First-principles data

In<sub>2</sub>AlAs<sub>2</sub>Sb(010) slab (Cm), 8.6 Å film by HSE06 => calculated E<sub>gap</sub> 1.61 eV
Ag2TeI6 (P-31m) by HISS+SOC => calculated E<sub>gap</sub> 1.84 eV
Ca<sub>6</sub>Mg<sub>2</sub>N (Fm-3m) by WC => calculated E<sub>gap</sub> 0.00 eV
palladium(IV) fluoride (I4<sub>1</sub>md) by SCAN+rVV10 => calculated E<sub>gap</sub> 1.36 eV
Sc<sub>2</sub>RuPd (P4/mmm) by HSE06 => calculated E<sub>gap</sub> 0.00 eV
Ga<sub>2</sub>SiS(110) slab (I-42d), 11.7 Å film by PBEsol => calculated E<sub>gap</sub> 0.89 eV
MgZrRh(100) slab (Pnma), 11.1 Å film by r2SCAN => calculated E<sub>gap</sub> 0.00 eV
PoHgSe<sub>2</sub> (C2/m) by HSE06+D3 => calculated E<sub>gap</sub> 0.92 eV
Sc2HfPd3Ge3 (Amm2) by r²SCAN+SOC => calculated E<sub>gap</sub> 0.00 eV
Zr6C5O (C2/m), (010) surface, 14.8 Å film by HSE06 => calculated E<sub>gap</sub> 0.00 eV
CuSnSbSe<sub>3</sub>(010) slab (P2<sub>1</sub>/m), 4.0 Å film by HSE06 => calculated E<sub>gap</sub> 1.39 eV
Ba<sub>3</sub>Si<sub>2</sub>GeO<sub>9</sub> (R-3m) by DD-PBE0 => calculated E<sub>gap</sub> 6.02 eV
VRh<sub>5</sub> (Cmmm) by HSE06 => calculated E<sub>gap</sub> 0.00 eV
YbPdIr (Imma) by PBEsol => calculated E<sub>gap</sub> 0.00 eV
Mo<sub>3</sub>RuCo<sub>2</sub>Si<sub>3</sub> (P3m1) by HSE06 => calculated E<sub>gap</sub> 0.00 eV
Ti<sub>3</sub>Si<sub>2</sub>Ge<sub>4</sub> (C2) by HSE06 => calculated E<sub>gap</sub> 0.00 eV